{"formula": "NbLiO2", "sg": "No. 160", "xc": "HSE", "theoretical min. direct gap [eV]": 2.485}
{"formula": "HgGeSb2", "sg": "No. 122", "case": "(1 1 0)-oriented surface, film thickness 9.0 Å", "xc": "GAM", "remark": "doubtful: the gap is so narrow that the bands may be crossed or inverted", "theoretical min. direct gap [eV]": 0.275}
{"formula": "Zr2La2O5Te2", "sg": "No. 139", "xc": "HISS", "theoretical min. direct gap [eV]": 2.228, "directional harmonic mean hole mass ⟨1/mh*⟩⁻¹ [mₑ]": 0.480}
{"formula": "KLaS2", "sg": "R-3m", "case": "(11-20) surface, 6.4 Å film", "xc": "HSE12s", "theoretical min. direct gap [eV]": 2.730}